Calculated properties

PSG with a cation fraction P/(P + Si) of 1/9 (model Si32P4O74), reaction P-O + HF → P-F + H-O of one molecule with one P-O bond, at one 1.58 Å bond picked for a low transition state, with the attacked P bonded to 4 O, and the leaving O to 1 P and 1 Si at an angle of 137° to the bond, before the molecule comes / r2SCAN+rVV10 (remark: the glass is a bond-switching model) / q_Bader(attacked P): 3.76 e / partial charge (Bader) on the leaving O: -1.59 e
BPSG dielectric containing three boron and two phosphorus atoms per 14 silicon atoms (represented by Si28B6P4O75), reaction P-O + H2 → P-H + H-O of one molecule with one P-O bond, at one 1.58 Å bond picked for a low transition state, with the attacked P bonded to 4 O, and the leaving O to 1 P and 1 Si at an angle of 122° to the bond, at the transition state / r2SCAN+rVV10 (remark: the glass is a bond-switching model; the highest of 3 saddles; the H passes by way of another atom; a higher saddle may lie on the way) / q_Bader(attacked P): 3.77 e / partial charge (Bader) on the leaving O: -1.58 e / q_Bader(attacking H of the molecule): -0.42 e / AIM charge on the hydrogen atom being transferred: 0.41 e